Simulation summary

crystal; symmetry; system; functional; result
Li₃Nb₃Se₂S₄; P6̄2m; -; HSEsol; mean atomic volume 16.5 Å^3/atom
Ti3VCo2B4; Cmmm; -; r²SCAN; total magnetic moment per atom 0.30 Bohr magnetons per atom
Mg₁₃Ni₂Pb₂; Immm; -; r²SCAN; total magnetic moment per atom 0.00 Bohr magnetons per atom
TlLu₂AsSe₂; P3̄m1; -; rev-vdW-DF2; "mass per unit volume 8.40 g/cm³; signed distance to the hull of all other phases (positive above) 5 meV atom⁻¹"
CaCrB2O5; P-1; -; r2SCAN+U+rVV10; enthalpy of formation -2.70 eV atom⁻¹
Cs₃LuBr₆; R3̄; -; r2SCAN0; calculated band-gap energy 6.56 eV
β-gadolinium dihydride; -; -; r²SCAN; incompressibility 81 GPa
YCu₂O₄; I4₁/a; -; GGA-PBE; "mass per unit volume 5.94 g/cm³; signed distance to the hull of all other phases (positive above) -32 meV atom⁻¹; cohesive energy 5.05 eV atom⁻¹; DOS at the Fermi level 0.12 per eV per atom"
NaSr₂TcO₆; P2₁/c; -; r²SCAN; enthalpy of formation -2.33 eV atom⁻¹
KRh₃Ge₂Sb; I4/mmm; NM calculation; r2SCAN+rVV10; mean atomic volume 21.9 Å^3/atom
Sr₂Mn₃As₂O₂; I4/mmm; -; r²SCAN; "mass per unit volume 5.45 g/cm³; signed distance to the hull of all other phases (positive above) -48 meV atom⁻¹; cohesive energy 4.41 eV atom⁻¹; DOS at the Fermi level 0.27 per eV per atom"
Re₂Ir; Pnma; -; r²SCAN; enthalpy of formation -0.24 eV atom⁻¹
Zr3V5N4; Pmm2; no spin; GGA-PBE; mean atomic volume 12.3 Å^3/atom
silver metavanadate; R3̄; -; r2SCAN+U; calculated band-gap energy 1.68 eV
SrMnRhO₆; P312; -; r2SCAN+U; "maximum local magnetic moment 2.55 μ_B; μ_0M_s 0.00 T"
Zr₄SiBi₂; I4/mcm; -; GGA-PBE; "mass per unit volume 8.24 g/cm³; signed distance to the hull of all other phases (positive above) -20 meV atom⁻¹; cohesive energy 5.51 eV atom⁻¹; DOS at the Fermi level 0.90 per eV per atom"